First-principles data

Formula & Theory & Result \\
\hline
gallium diffusion via Si⁰-Si³⁺-O in Si(110)/SiO2 interface model E (entry 2, d(Si-Si) = 2.30 Å, ∠Si-O-Si = 121°) with a net charge of +1 & HSE06 (VASP, on a learned potential's structure, mesh: 2) & formation energy ΔE_f w.r.t. the atom in c-Si and a host carrying the same net charge -0.93 eV \\
H hopping along O-Si⁴⁺-O in amorphous SiO2, model A (around 100: Si-O-Si 144° and 140°) with charge +1 & DFT-HSE06 & formation energy ΔE_f w.r.t. the atom in c-Si and a host carrying the same net charge -5.00 eV \\
elementary F diffusion step along Si(2+)-O-Si(3+) at the interface between (110)-oriented Si and SiO2 (model C, across site 11, bridge angle 135°, system charge -1) & DFT-HSE06 & formation energy ΔE_f w.r.t. the atom in c-Si and a host carrying the same net charge -1.99 eV; hop reaction energy (E_FS − E_IS) -0.450 eV; migration barrier height ΔE_m 1.24 eV \\